Formula & Space group & System & Functional & Volume per atom [Å^3/atom] \\
\hline
tetragonal As$_{2}$S$_{2}$Te & I4$_{1}$md & - & DFT (PBE) & 30 \\
rhombohedral Ag$_{2}$ClBr & R-3m & biaxial ε$_{∥}$ = -3%, (0001) plane & DFT (PBE) & 23 \\
monoclinic Tl$_{4}$Ga$_{4}$SSe$_{7}$ & Pm & biaxial ε$_{∥}$ = +2%, (001) plane & rev-vdW-DF2 & 28 \\
monoclinic InAl$_{5}$N$_{6}$ & Cm & biaxial ε$_{∥}$ = +2.4%, (100) plane & revTPSS & 12 \\